Simulation summary

DFT-PBEsol gives orthorhombic intermetallic VCu5 in Cmmm, orthorhombic a formation energy of 0.15 eV per atom.

DFT-PBEsol predicts that orthorhombic intermetallic TiPt3Au2 in Cmmm, orthorhombic has a formation energy of -0.48 eV per atom.

vdW-DF3-opt1 gives orthorhombic yttrium scandium aluminum nitride YSc3AlN5 in Imm2, orthorhombic a calculated band gap of 0.25 eV.

DFT-HSE06 gives orthorhombic intermetallic Pd3Ni4 in Imm2, orthorhombic (spin-unpolarized) (remark: doubtful: it includes the strain energy of another functional's geometry) an energy relative to the ferromagnetic start of 661.6 meV per Ni atom.

r2SCAN+D4 predicts that Li3N in P6/mmm (-2% biaxial strain in the (0001) plane) has a lowest optical phonon at the zone centre (negative if imaginary) of -96.32 cm⁻¹, a mean electronic relative permittivity of 5.119 and a long-wavelength refractive index (mean over directions) of 2.263. When unstrained Li3N (P6/mmm) is measured, the refractive index is 2.12 (at 589 nm).

DFT-r2SCAN predicts that orthorhombic intermetallic Pd5AuBi4 in Immm, orthorhombic (at p = 2 GPa) has a volume of 20.9 Å³ per atom.

DFT-r2SCAN predicts that tetragonal intermetallic MgPd2Zn in P4/mmm, tetragonal (33% unlike-species pairs, P4/mmm ordering) has an energy relative to the Fm-3m order of 3.893 meV/atom.

HSE06+D3 gives As2O3 in R3m (-2% uniaxial strain along [1-100]) a calculated band gap of 4.69 eV. Experimentally, unstrained As2O3 (phase not stated) has a band gap of 4.0 eV (approximate value).

DFT (LDA) gives GaAlAs2 in P3m1 (on the lattice of GaAlP2) a calculated smallest direct gap of 1.138 eV.

PET-OMat-S (machine-learned potential) gives tetragonal zinc mercury selenide ZnHgSe2 in P-4m2, tetragonal a lowest optical phonon at the zone centre (negative if imaginary) of 18.91 cm⁻¹.

r2SCAN+D3(BJ) predicts that hexagonal Sb2Si3S9 in P63/m, hexagonal (+2% isotropic strain within the (0001) plane) has an electron effective mass of 0.83 electron masses.

DFT-HSE06 gives cubic intermetallic Pt3Al in Pm-3m, cubic (+1% isotropic strain within the (111) plane) a calculated band gap of 0.00 eV.

DFT-PBEsol gives tetragonal intermetallic HfZrAg in P4/mmm, tetragonal a density of states within about 0.4 eV of the Fermi level of 0.651 states/eV per atom.

DFT-r2SCAN predicts that monoclinic TaO2 (tantalum(IV) oxide) in P21/c, monoclinic has an energy relative to the rutile structure of -44.31 meV/atom.

DFT-PBEsol gives rhombohedral intermetallic TlSnBi in R3m, rhombohedral a density of states within about 0.2 eV of the Fermi level of 0.383 states/eV per atom and a mean Fermi velocity of 6.691 10⁵ m/s.

DFT-HSE06 gives trigonal barium zirconium titanium oxide Ba3ZrTi2O9 in P-3m1, trigonal a calculated smallest direct gap of 3.804 eV and a hole mass (harmonic mean over directions) of 1.151 m_e.

PET-OMAD-S (machine-learned potential) gives MgZn2HgSe4 in Ama2 a bulk modulus of 54 GPa.

DFT-HSE06 predicts that monoclinic magnesium lead selenide MgPbSe2 in C2/m, monoclinic has a calculated band gap of 1.22 eV.

DFT-HSE06 gives orthorhombic NaAs3O4I2 in Amm2, orthorhombic (at p = 8 GPa) an electron effective mass of 0.35 electron masses.

SCAN gives orthorhombic CaB2O4 (calcium metaborate) in Cccm, orthorhombic an electron effective mass of 1.10 electron masses.

DFT-r2SCAN gives CuAl2-type In2Ag (remark: doubtful: the k-mesh, or the interpolation on it, may be too coarse) a lattice constant a of 6.854 Å and a lattice constant c of 5.733 Å. Experimentally, In2Ag (I4/mcm) has a = 6.883, c = 5.615 Å (CuAl2 type).

DFT-PBEsol gives Ti3Pb in I4/mmm a density of states within about 0.2 eV of the Fermi level of 1.242 states/eV per atom and a mean Fermi velocity of 2.311 10⁵ m/s.

DFT-PBEsol gives rhombohedral CaAlBSnO6 in R3, rhombohedral a volume of 11.8 Å³ per atom.

DFT-r2SCAN predicts that ScCr2AlO6 in R3 has a lowest optical phonon at the zone centre (negative if imaginary) of 234.8 cm⁻¹.